monoclinic HfO2(-111) chlorinated to 2.3 Cl/nm² at terminal sites and 6.9 Cl/nm² at bridging sites, reaction Cl* + Hf(MeCp)2Me(OMe) → OMe* + Hf(MeCp)2MeCl (Hf(MeCp)2Me(OMe) = methoxo(methyl)bis(methylcyclopentadienyl)hafnium), 1.31 nm² periodic slab, gas held at 10 Pa
functional: transition-state theory on optB88-vdW//r2SCAN+rVV10
remark: r2SCAN+rVV10 missed its lab check on sticking probabilities; includes the strain of a crowded layer; with estimated vibrations
lg(r_net / s⁻¹) per site, competing pathways excluded, T = 150 °C: -15.2
lg(r_net / s⁻¹) per site, competing pathways excluded, T = 250 °C: -13.1
lg(r_net / s⁻¹) per site, competing pathways excluded, T = 350 °C: -11.6
lg(r_net / s⁻¹) per site, competing pathways excluded, T = 450 °C: -10.6